* polar orthorhombic zirconium(IV) oxide, fluorine interstitial, chemical potentials referenced to the elemental phases: rev-vdW-DF2 with HSE06 band edges (remark: a lower state may be missing; not checked against measurements) formation energy with the Fermi level at midgap -1.66 eV, lowest-formation-energy charge state at midgap -1 e
* Al7BN8 (Cm, no. 8), boron-site tantalum, ordered structure, atoms exchanged with the bulk elements: rev-vdW-DF2 with HSE06 band edges (remark: not converged with the cell's size; not checked against measurements) formation energy with the Fermi level at midgap 0.08 eV, lowest-formation-energy charge state at midgap 2 e
* rutile SnO2 (P42/mnm), interstitial Zn, with the pure elements as reservoirs: rev-vdW-DF2 with HSE06 band edges (remark: a lower state may be missing; not checked against measurements) formation energy with the Fermi level at midgap -0.94 eV, lowest-formation-energy charge state at midgap 2 e
* rutile magnesium difluoride, magnesium-site germanium, chemical potentials referenced to the elemental phases: r2SCAN with HSE06 band edges (remark: not checked against measurements) formation energy with the Fermi level at midgap 6.24 eV, lowest-formation-energy charge state at midgap 0.00 e